DFT results

Within GGA-PBEsol, ordered ZnSe0.6Te0.4 in #44 (-1% [001] uniaxial strain) is found to have a calculated energy band gap of 0.8 eV.
Within HSEsol, GaScS3 in #156 (external pressure of 1 GPa) is found to have a calculated energy band gap of 2.3 eV.
SbVAs2F2 in P-6m2 was studied in DFT-LDA, where its calculated energy band gap equals 0.0 eV.
Within r²SCAN, ordered Sn0.1Si0.4Ge0.5 in #8 (+1.6% [001] uniaxial strain) (remark: doubtful: the k-points may have missed a band edge, or a crossing of bands) is found to have a calculated energy band gap of 0.5 eV.
ordered Sr0.5Ca0.5F2 in #166 (+1.5% equibiaxial strain in (0001)) was studied in GGA-PBEsol, where its calculated energy band gap equals 6.8 eV.
Al2GaP3 in #9 was studied in HSE06@PBE, where its calculated energy band gap equals 2.3 eV.
GaInSSe in #156 (+1.5% equibiaxial strain in (0001)) was studied in HSE06@PBE, where its calculated energy band gap equals 1.1 eV.
Within vdW-DF2, SnTiZn2O6 in #146 (+1.5% [0001] uniaxial strain) is found to have a calculated energy band gap of 2.7 eV.
Within LAK, a sheet of SnSSe is found to have a calculated energy band gap of 1.7 eV.
InCu2Ag in #216 (external pressure of 6 GPa) was studied in GGA-PBE, where its calculated energy band gap equals 0.0 eV.
Al5InAs6 in #156 (strained +2.4% in shear between [1-100] and [11-20]) was studied in HSE06@PBE, where its calculated energy band gap equals 1.5 eV.
Within HSE, a 2D slab of WSeTe is found to have a calculated energy band gap of 1.8 eV.